{"formula": "Y2Mg3Ga4", "sg": "Cmce", "xc": "DFT (r2SCAN)", "mean Bader basin volume (Y) [Å³]": 18.3, "mean Bader basin volume (Mg) [Å³]": 7.2, "mean Bader basin volume (Ga) [Å³]": 32.4}
{"formula": "Ba3Pt7Ag2", "sg": "R-3m", "xc": "DFT (r2SCAN)", "mean Bader basin volume (Ba) [Å³]": 22.4, "mean Bader basin volume (Pt) [Å³]": 21.1, "mean Bader basin volume (Ag) [Å³]": 17.1}
{"formula": "HfZrTiNiPd3As4", "sg": "Pm", "xc": "DFT (r2SCAN)", "mean Bader basin volume (Hf) [Å³]": 13.7, "mean Bader basin volume (Zr) [Å³]": 13.5, "mean Bader basin volume (Ti) [Å³]": 10.7, "mean Bader basin volume (Ni) [Å³]": 12.8, "mean Bader basin volume (Pd) [Å³]": 18.2, "mean Bader basin volume (As) [Å³]": 20.7}
{"formula": "ScFeGe2", "sg": "Pbam", "xc": "DFT (r2SCAN)", "mean Bader basin volume (Sc) [Å³]": 11.0, "mean Bader basin volume (Fe) [Å³]": 12.8, "mean Bader basin volume (Ge) [Å³]": 19.5}
{"formula": "perovskite NdRhO3", "xc": "DFT (r2SCAN)", "mean Bader basin volume (Nd) [Å³]": 15.3, "mean Bader basin volume (Rh) [Å³]": 11.7, "mean Bader basin volume (O) [Å³]": 11.3}
{"formula": "Ba6TlSb2I3", "sg": "C2/m", "xc": "r2SCAN+rVV10", "mean Bader basin volume (Ba) [Å³]": 31.9, "mean Bader basin volume (Tl) [Å³]": 60.5, "mean Bader basin volume (Sb) [Å³]": 59.8, "mean Bader basin volume (I) [Å³]": 57.0}
{"formula": "ordered Mo2In0.5Al0.5C", "sg": "P-6m2", "xc": "DFT (r2SCAN)", "mean Bader basin volume (Mo) [Å³]": 15.2, "mean Bader basin volume (In) [Å³]": 19.4, "mean Bader basin volume (Al) [Å³]": 12.4, "mean Bader basin volume (C) [Å³]": 9.2}
{"formula": "LaPt7Sb2P2", "sg": "I4/mmm", "xc": "DFT (r2SCAN)", "mean Bader basin volume (La) [Å³]": 16.7, "mean Bader basin volume (Pt) [Å³]": 20.6, "mean Bader basin volume (Sb) [Å³]": 23.0, "mean Bader basin volume (P) [Å³]": 14.7}